PBE+D3(BJ) predicts that NbPt3S6Se2 [P2/m, monoclinic] has a minimum first-shell distance around Nb of 2.452 Å and a distance from Nb to its farthest first-shell neighbor of 2.486 Å. DFT-PBE gives TaNb3As2P2 [Cm, monoclinic] a minimum first-shell distance around Nb of 2.535 Å and a distance from Nb to its farthest first-shell neighbor of 2.629 Å. DFT-PBE predicts that TaNbP2 [Cm, monoclinic] has a minimum first-shell distance around Nb of 2.535 Å and a distance from Nb to its farthest first-shell neighbor of 2.546 Å. DFT-PBE predicts that TaNbO5 [Pm] has a minimum first-shell distance around Nb of 1.875 Å and a distance from Nb to its farthest first-shell neighbor of 2.283 Å. DFT-PBE gives TiNb5C3N3 [Cm, monoclinic] a minimum first-shell distance around Nb of 2.125 Å and a distance from Nb to its farthest first-shell neighbor of 2.278 Å. PBE+D3(BJ) gives NbOI2 [C2] a minimum first-shell distance around Nb of 1.855 Å and a distance from Nb to its farthest first-shell neighbor of 2.038 Å. DFT-PBEsol gives TaNb2P3 [Cm, monoclinic] a minimum first-shell distance around Nb of 2.514 Å and a distance from Nb to its farthest first-shell neighbor of 2.524 Å. DFT-PBE predicts that HfNbTi2O8 [Pm, monoclinic] has a minimum first-shell distance around Nb of 1.958 Å and a distance from Nb to its farthest first-shell neighbor of 2.062 Å. PBE+D3(BJ) gives Ta2NbSe2Te4 [Cm] a minimum first-shell distance around Nb of 2.555 Å and a distance from Nb to its farthest first-shell neighbor of 3.168 Å. DFT (r2SCAN) gives Nb8As3P5 [Cm, monoclinic] a minimum first-shell distance around Nb of 2.530 Å and a distance from Nb to its farthest first-shell neighbor of 2.636 Å. DFT-PBEsol predicts that TaNbMo2Ir4Si4 [Pm, monoclinic] has a minimum first-shell distance around Nb of 2.634 Å and a distance from Nb to its farthest first-shell neighbor of 3.365 Å. DFT (r2SCAN) gives TaNbN2 [Cm, monoclinic] a minimum first-shell distance around Nb of 2.043 Å and a distance from Nb to its farthest first-shell neighbor of 2.188 Å.